DFT results

With PBEsol, we obtain for the band of the symmetric Si-C stretch of CH3 bonded to Si (mixed with the Si-N stretch of N bonded to two C and Si; one mode per cell) at the reacting site after the step O-H* + SiMe2(NMe2)2 → O-SiMe2(NMe2)* + HNMe2 on α-cristobalite SiO2(101) with 4.9 single silanols per nm² (1.6 nm² cell) (remark: such values missed their lab check in r2SCAN+rVV10; the product may have lower forms; less sure, as it couples to atoms that were held) a harmonic vibrational frequency of 567 1/cm.